First-principles data

anhydrite (CaO4S) (No. 63)
functional: revPBE
remark: doubtful
hole mass (harmonic mean over directions): 3.707 m_e